| Compound | Symmetry | System | Functional | Remark | Result |
|---|---|---|---|---|---|
| Sr2TiPbO6 | P4/mmm | - | r2SCAN | doubtful | hole mass (harmonic mean over directions) 0.533 m_e |
| Al3AsSb2 | P3m1 | - | r²SCAN+rVV10 | - | hole mass (harmonic mean over directions) 0.224 m_e |
| TiWO4 | P21/c | - | PBE | - | density of states within about 0.4 eV of the Fermi level 0.555 states/eV per atom |
| ReHfS2Se2 | P-6m2 | +1.2% biaxial strain in the (0001) plane | LDA | - | density of states within about 0.2 eV of the Fermi level 0.400 states/eV per atom |
| Mg2KRbF6 | P4/mmm | - | PET-OMat-S (machine-learned potential) | - | volume 13.7 Å³ per atom |
| Sn2VS6 | P-3m1 | -1% uniaxial strain along [11-20] | PBE+D3(BJ) | - | mean transverse strain 0.299 % |
| AlGaB2N4 | P3m1 | -3% biaxial strain in the (0001) plane | PBEsol | - | lattice constant a 2.770 Å; lattice constant c 19.11 Å; density 4.560 g/cm³; mean distance to the nearest neighbour 1.661 Å; shortest distance from Al to its first shell of neighbours 1.778 Å; longest distance from Al to its first shell of neighbours 1.890 Å |
| layered perovskite MnRb2F4 | - | +1.5% biaxial strain in the (001) plane, other dimensions held | LDA | - | net moment 0.00 μB per atom |